1. Ti2NbCN2 (I4/mmm), neutral Ti vacancy, 30-atom cell: PBEsol mean density of states in a window of roughly ±0.4 eV centred on E$_F$ 0.322 states/eV per atom
2. Nb3TaC3 (Cmcm): HSE06 mean density of states in a window of roughly ±0.4 eV centred on E$_F$ 0.360 states/eV per atom
3. Ga$_2$Al$_3$N$_4$P (R3m), As$_\text{N}$ center (site 3 of 4), 1 in 12: r2SCAN-L mean density of states in a window of roughly ±0.4 eV centred on E$_F$ 0.053 states/eV per atom
4. SrCa3Pt8 (Cm), Ba substituting for Ca (next to 1 Ca, 12 Pt and 3 Sr), 1 in 9: r²SCAN mean density of states in a window of roughly ±0.4 eV centred on E$_F$ 0.522 states/eV per atom
5. Sc$_4$CoPd$_2$Zn (R$\bar{3}$m): HSEsol mean density of states in a window of roughly ±0.4 eV centred on E$_F$ 0.460 states/eV per atom
6. Ca$_2$Pt$_4$CuSi$_3$ (P$\bar{4}$m2), neutral Cu$_\text{Si}$ center (4-fold site), 30-atom cell: PBEsol mean density of states in a window of roughly ±0.4 eV centred on E$_F$ 0.481 states/eV per atom
7. Sc7CBr12 (R3), Bi substituting for Sc (6-fold site), 14.3% Bi: vdW-DF3-opt1 (remark: doubtful: a missing or small moment may come from starting with too little spin, or none) mean density of states in a window of roughly ±0.4 eV centred on E$_F$ 0.384 states/eV per atom
8. Ni$_3$ZnSi$_2$ (P6/mmm): AM05 mean density of states in a window of roughly ±0.4 eV centred on E$_F$ 0.427 states/eV per atom
9. Pd$_3$Pt$_3$CoAl$_2$ (Cm): r²SCAN (remark: doubtful: the run may have ended in a false, metastable or unconverged electronic or spin state) mean density of states in a window of roughly ±0.4 eV centred on E$_F$ 0.538 states/eV per atom, spin polarization near E$_F$ -38.38 %
10. Co$_3$Sn$_2$Se$_2$ (R$\bar{3}$m), I$_\text{Se}$ center, 1 in 8: r²SCAN mean density of states in a window of roughly ±0.4 eV centred on E$_F$ 0.470 states/eV per atom, spin polarization near E$_F$ -11.57 %, total spin moment per cell 11.41 μB, largest atomic spin magnetic moment 1.272 μB
11. Ir4Ni5 (I4/mmm): r2SCAN+rVV10 mean density of states in a window of roughly ±0.4 eV centred on E$_F$ 1.371 states/eV per atom
12. AuSnSb (P3m1): r2SCAN+SOC mean density of states in a window of roughly ±0.4 eV centred on E$_F$ 0.502 states/eV per atom
13. Ti$_2$CSi MAX phase: PBEsol mean density of states in a window of roughly ±0.4 eV centred on E$_F$ 0.377 states/eV per atom
14. Ba$_2$GaAsP (Pmmn), neutral As$_\text{i}$ center, 30-atom cell: HSE12s mean density of states in a window of roughly ±0.4 eV centred on E$_F$ 0.269 states/eV per atom
15. CaNiN (P4$_2$/mmc): HSE06 mean density of states in a window of roughly ±0.4 eV centred on E$_F$ 0.365 states/eV per atom
16. Ca$_2$AgIn$_8$ (P4/mmm): r²SCAN mean density of states in a window of roughly ±0.4 eV centred on E$_F$ 0.409 states/eV per atom
17. Zr$_2$Ni$_2$Li (P4/mbm): optPBE-vdW mean density of states in a window of roughly ±0.4 eV centred on E$_F$ 0.834 states/eV per atom
18. TaNb$_6$MoC$_4$ (P3m1), neutral Nb$_\text{Mo}$ center, 48-atom cell: r²SCAN mean density of states in a window of roughly ±0.4 eV centred on E$_F$ 0.393 states/eV per atom
19. PbFCl-type EuOCl (P4/nmm), H substituting for O, 1 in 8: HSE06 (remark: doubtful: the run may have ended in a false, metastable or unconverged electronic or spin state) mean density of states in a window of roughly ±0.4 eV centred on E$_F$ 0.313 states/eV per atom, spin polarization near E$_F$ 100 %, largest atomic spin magnetic moment 6.133 μB
20. Co3ZnC (Pm-3m): r²SCAN mean density of states in a window of roughly ±0.4 eV centred on E$_F$ 0.820 states/eV per atom, spin polarization near E$_F$ -62.78 %, largest atomic spin magnetic moment 1.308 μB
21. FeCo5Al6 (Cmmm): EV93 mean density of states in a window of roughly ±0.4 eV centred on E$_F$ 0.399 states/eV per atom
22. HfNb2WN2 (P4mm), C substituting for N (next to 4 Hf, 1 Nb and 1 W), 1 in 8: r²SCAN mean density of states in a window of roughly ±0.4 eV centred on E$_F$ 0.629 states/eV per atom
23. VTaCSi (P$\bar{3}$m1), neutral Ta$_\text{i}$ center, 32-atom cell: LDA mean density of states in a window of roughly ±0.4 eV centred on E$_F$ 0.487 states/eV per atom
24. W3SeS (Cmcm): r2SCAN+rVV10 mean density of states in a window of roughly ±0.4 eV centred on E$_F$ 0.689 states/eV per atom
25. Ce$_3$SnS$_8$ (Pm$\bar{3}$m): r²SCAN mean density of states in a window of roughly ±0.4 eV centred on E$_F$ 0.654 states/eV per atom
26. CaHg$_2$ (P6/mmm), neutral V$_\text{Ca}$ center, 36-atom cell: r2SCAN+SOC mean density of states in a window of roughly ±0.4 eV centred on E$_F$ 0.444 states/eV per atom
27. Y$_2$ScTe$_2$ (P4/mbm): AM05 mean density of states in a window of roughly ±0.4 eV centred on E$_F$ 0.992 states/eV per atom
28. Ta$_3$NbV$_6$Si$_6$ (Amm2), W$_\text{Ta}$ center (next to 5 Si, 2 Ta and 8 V), 1 in 6: r2SCAN+SOC mean density of states in a window of roughly ±0.4 eV centred on E$_F$ 0.650 states/eV per atom
29. Y$_2$Ni$_4$GeSb$_3$ (P$\bar{4}$m2), Sn$_\text{Sb}$ center (4-fold site), 1 in 12: PBEsol mean density of states in a window of roughly ±0.4 eV centred on E$_F$ 0.479 states/eV per atom
30. Ag2GaAl4 (R-3m), Zn substituting for Ag, 1 in 8: HSE06 mean density of states in a window of roughly ±0.4 eV centred on E$_F$ 0.282 states/eV per atom
31. Sc3Pd2Zn3 (P-62m), neutral Sc vacancy, 24-atom cell: r²SCAN mean density of states in a window of roughly ±0.4 eV centred on E$_F$ 0.607 states/eV per atom
32. Ti3Zn3N (Fd-3m), Mo substituting for Ti, 1 in 12: r2SCAN+SOC mean density of states in a window of roughly ±0.4 eV centred on E$_F$ 0.604 states/eV per atom